Crystal & Space group & System & Theory & Remark & Result \\
\hline
Al$_{5}$Mo & C2/c, no. 15 & strontium dopant on a molybdenum site, 1/6 substitution & LDA & - & density of states within about 0.4 eV of the Fermi energy 0.316 states/eV per atom \\
NiPd5Fe2 & I4/mmm & - & HSE06 & - & density of states within about 0.4 eV of the Fermi energy 0.400 states/eV per atom; spin polarization near the Fermi level -47.77 %; maximum local spin moment 3.769 Bohr magnetons \\
fluorite-type In$_{2}$Pt & - & hafnium dopant on a platinum site, 1/8 substitution & HSE06 & - & density of states within about 0.4 eV of the Fermi energy 0.349 states/eV per atom \\
Sc2Ni12P7 & P-6 & Hf substituting for Sc (15-fold site), 1 in 4 & GGA-PBEsol & - & density of states within about 0.4 eV of the Fermi energy 0.518 states/eV per atom \\
CoPdO$_{2}$ delafossite & - & antimony dopant on a palladium site, 1/7 substitution & HSE06 & - & density of states within about 0.4 eV of the Fermi energy 0.137 states/eV per atom \\
Pb$_{3}$Y & Pm$\bar{3}$m, no. 221 & calcium dopant on an yttrium site, dopant: Ca, 25% & r²SCAN & - & density of states within about 0.4 eV of the Fermi energy 0.510 states/eV per atom \\
Ru2IrCuAl2 & P4/mmm & Au substituting for Ru, 1 in 8 & BLYP & - & density of states within about 0.4 eV of the Fermi energy 0.808 states/eV per atom \\
Ga$_{4}$Rh$_{5}$Ta & P4/mmm, no. 123 & neutral rhodium vacancy defect (14-fold site), 40-site supercell & HSE06 & - & density of states within about 0.4 eV of the Fermi energy 0.277 states/eV per atom \\
Ga$_{4}$InAu$_{3}$Ba$_{2}$ & P$\bar{4}$m2, no. 115 & neutral antisite gallium on the gold sublattice (4-fold site), 30-site supercell & LDA & - & density of states within about 0.4 eV of the Fermi energy 0.474 states/eV per atom \\
AlGaTi & I4$_{1}$/amd, no. 141 & zirconium dopant on a titanium site, 1/8 substitution & HSE06 & - & density of states within about 0.4 eV of the Fermi energy 0.318 states/eV per atom \\
WV$_{6}$O$_{12}$ & R$\bar{3}$, no. 148 & neutral antisite tungsten on the vanadium sublattice, 38-site supercell & GGA-PBEsol & doubtful: the cell isn't fully relaxed & density of states within about 0.4 eV of the Fermi energy 0.634 states/eV per atom; spin polarization near the Fermi level 62.81 %; net magnetic moment of the simulation cell (spin only) 21.86 Bohr magnetons; maximum local spin moment 1.586 Bohr magnetons \\
InZn$_{2}$Sr & R3m, no. 160 & neutral zinc vacancy defect (6-fold site), 32-site supercell & HSE06 & - & density of states within about 0.4 eV of the Fermi energy 0.416 states/eV per atom \\
Hf$_{4}$C$_{2}$SbAs & P$\bar{6}$m2, no. 187 & niobium dopant on a hafnium site (site 1 of 2), 1/16 substitution & HSE06 & - & density of states within about 0.4 eV of the Fermi energy 0.350 states/eV per atom \\
SnCuAg & F$\bar{4}$3m, no. 216 & lead dopant on a silver site, 1/8 substitution & optB88-vdW & - & density of states within about 0.4 eV of the Fermi energy 0.360 states/eV per atom \\
Zr5Ge2Sb & Fmmm & neutral Sb-on-Ge antisite, 32-atom cell & LDA & - & density of states within about 0.4 eV of the Fermi energy 0.850 states/eV per atom \\
AuAgSb & F-43m & neutral Sb-on-Au antisite, 24-atom cell & r2SCAN+SOC & - & density of states within about 0.4 eV of the Fermi energy 0.331 states/eV per atom \\
Zr3Pd5 & P4/mmm & Cd substituting for Pd (site 2 of 3), 1 in 20 & HSE06 & - & density of states within about 0.4 eV of the Fermi energy 0.428 states/eV per atom \\
Zn$_{2}$AgY$_{5}$ & Fmmm, no. 69 & - & HISS & - & density of states within about 0.4 eV of the Fermi energy 0.785 states/eV per atom \\
SnCoGe & F-43m & - & HSE06 & - & density of states within about 0.4 eV of the Fermi energy 0.398 states/eV per atom \\
Ni$_{11}$AsSi$_{4}$ & Amm2, no. 38 & small pair separation & OFR2 & - & density of states within about 0.4 eV of the Fermi energy 0.672 states/eV per atom \\
La14YAl & P4/mmm & neutral La vacancy (site 2 of 5), 32-atom cell & r2SCAN+rVV10 & - & density of states within about 0.4 eV of the Fermi energy 1.476 states/eV per atom \\
Co$_{4}$NbSc & F$\bar{4}$3m, no. 216 & - & r²SCAN & - & density of states within about 0.4 eV of the Fermi energy 1.213 states/eV per atom \\
FePt4Ni3 & P4mm & - & vdW-DF2 & - & density of states within about 0.4 eV of the Fermi energy 1.196 states/eV per atom; spin polarization near the Fermi level -37.90 %; maximum local spin moment 3.016 Bohr magnetons \\
CuCo$_{2}$MnN & P2/m, no. 10 & zinc dopant on a copper site, 1/6 substitution & GGA-PBEsol & - & density of states within about 0.4 eV of the Fermi energy 0.924 states/eV per atom; spin polarization near the Fermi level -20.88 %; net magnetic moment of the simulation cell (spin only) 23.89 Bohr magnetons; maximum local spin moment 2.264 Bohr magnetons \\